Computed values

1. aluminum vanadate [No. 2]: harmonic phonons in HSE06 (as a correction to r2SCAN's) HSE06-calculated single-axis √⟨u²⟩ of V at T = 298 K 0.061 Å, centroid of the V partial vibrational density of states (VDOS) in HSE06 439 cm^-1